Crystal & Space group & Theory & Result \\
\hline
KFeGe2O6 & C2/c & r²SCAN+U & calculated smallest direct band-gap energy E$_g$,dir 3.08 eV \\
VSI & P2$_1$/m & DFT-HSE06 & calculated smallest direct band-gap energy E$_g$,dir 0.74 eV \\
Tl2In2CrCl6 & C2/m & DFT-HSE06 & calculated smallest direct band-gap energy E$_g$,dir 2.50 eV; calculated band gap in the presence of spin-orbit coupling 2.47 eV \\
AcBeGaO4 & I-4 & DFT-HSE06 & calculated smallest direct band-gap energy E$_g$,dir 5.43 eV; calculated band gap in the presence of spin-orbit coupling 5.24 eV; calculated direct band gap with SOC 5.24 eV \\
InCoSr$_2$O$_5$ & Cmc2$_1$ & r²SCAN+U & calculated smallest direct band-gap energy E$_g$,dir 2.17 eV \\
ZnPbRb$_2$F$_6$ & Fm$\bar{3}$m & DFT-HSE06 & calculated smallest direct band-gap energy E$_g$,dir 6.30 eV; calculated band gap in the presence of spin-orbit coupling 5.08 eV; calculated direct band gap with SOC 5.55 eV \\
Mg$_4$GeSe$_6$ & Cc & DFT-HSE06 & calculated smallest direct band-gap energy E$_g$,dir 2.04 eV; calculated band gap in the presence of spin-orbit coupling 2.02 eV \\
CdSrAsI & R$\bar{3}$m & DFT-HSE06 & calculated smallest direct band-gap energy E$_g$,dir 1.43 eV; calculated band gap in the presence of spin-orbit coupling 1.30 eV; calculated direct band gap with SOC 1.31 eV \\